{"formula": "Li3AgRe4O8F16", "sg": "P1", "xc": "HSE06 hybrid DFT", "calculated band gap including spin-orbit coupling [eV]": 2.34}
{"formula": "GaGe14VO32", "sg": "Cmmm, #65", "xc": "HSE06 hybrid DFT", "calculated band gap including spin-orbit coupling [eV]": 2.51}